Compound; Case; Functional; Remark; Conduction-band offset from the electrode Fermi level (P away from the interface) [eV]; Φn (P pointing toward the interface) [eV]; Schottky barrier for holes ΦBp (P away from the contact) [eV]; Depth of the valence-band maximum below the electrode Fermi level (P toward the interface) [eV]
a shorted capacitor of wurtzite Al0.67Sc0.33N (0001) on Pt(111) and under W(110); 8 cation planes thick, ordered alloy with zigzag chains of the rarer cation, fcc Pt and bcc W strained to fit the film, abrupt single-domain model, polarized away from the top interface; TASK on r2SCAN+rVV10 geometries; "the same calculation in HSE06 missed its lab check; an electrode reconstructed"; 1.36; 2.71; 2.69; 1.33